amorphous HfO₂ with 6.7 OH/nm², reaction O-[C3H9Si]* + ZrCl4 → O-ZrCl3* + [C3H9Si]Cl at a full inhibitor layer of (dimethylamino)trimethylsilane (bound by SiMe3(NMe2) + H* → SiC3H9* + C2H7N; 2.5 per nm²), less one molecule per cell,, 1.19 nm² surface unit cell, gas-phase pressure of 10 Pa by transition-state theory on rev-vdW-DF2//r2SCAN+rVV10 (remark: not checked against measurements; one patch of a glass that a learned potential made; with estimated vibrations) => common logarithm of the net per-site reaction rate in s⁻¹ at 150 °C, competition from other reactions ignored -11.7, common logarithm of the net per-site reaction rate in s⁻¹ at 250 °C, competition from other reactions ignored -7.0, common logarithm of the net per-site reaction rate in s⁻¹ at 350 °C, competition from other reactions ignored -4.3
clean W(110), MoCl5 adsorbed on a full inhibitor layer of CF3C2H4SH (bound by CF3C2H4SH → C3H4SF3* + ½ H2; 6.1 per nm²), less one molecule per cell,, 1.48 nm² surface unit cell by rev-vdW-DF2//r2SCAN+rVV10 (remark: not checked against measurements; it binds more strongly between the inhibitors; the reference layer relaxed to a lower form) => molecular adsorption energy (negative if bound) -0.42 eV
amorphous SiO₂ with 4.1 OH/nm², reaction O-H* + HfCp(NMe2)3 → O-Hf(C5H5)(NMe2)2* + HNMe2 (HfCp(NMe2)3 = (cyclopentadienyl)tris(dimethylamido)hafnium) at a full inhibitor layer of CF3COOH (bound by CF3COOH + OH* → C2O2F3* + H2O; 3.4 per nm²), less one molecule per cell,, 1.45 nm² surface unit cell, gas-phase pressure of 10 Pa by transition-state theory on ωB97M-V//r2SCAN+rVV10 (remark: not checked against measurements; one patch of a glass that a learned potential made; the slab has a lower form; with estimated vibrations) => common logarithm of the net per-site reaction rate in s⁻¹ at 150 °C, competition from other reactions ignored 4.1, common logarithm of the net per-site reaction rate in s⁻¹ at 250 °C, competition from other reactions ignored 3.8, common logarithm of the net per-site reaction rate in s⁻¹ at 350 °C, competition from other reactions ignored 2.9
(2×2) oxygen-covered Ru(0001) surface (¼ ML in threefold hcp sites), tricarbonyl(trimethylenemethane)ruthenium adsorbed on a full inhibitor layer of aniline (bound by aniline → C6H6N* + ½ H2; 4.0 per nm²), less one molecule per cell,, 1.76 nm² surface unit cell by optB88-vdW//r2SCAN+rVV10 (remark: not checked against measurements) => molecular adsorption energy (negative if bound) -1.14 eV
bare TiN(100) surface, reaction Mo(CO)6 → Mo(CO)5* + CO* at a full inhibitor layer of butanal (bound by butanal → C4H7O* + ½ H2; 5.6 per nm²), less one molecule per cell,, 1.78 nm² surface unit cell, gas-phase pressure of 10 Pa by transition-state theory on r2SCAN+rVV10 (remark: not checked against measurements; other bonds change too; the inhibitors move aside, over an unknown barrier; the product can fall back, so it assumes a further step that takes 1 s; with estimated vibrations) => common logarithm of the net per-site reaction rate in s⁻¹ at 150 °C, competition from other reactions ignored -21.8, common logarithm of the net per-site reaction rate in s⁻¹ at 250 °C, competition from other reactions ignored -20.7, common logarithm of the net per-site reaction rate in s⁻¹ at 350 °C, competition from other reactions ignored -19.9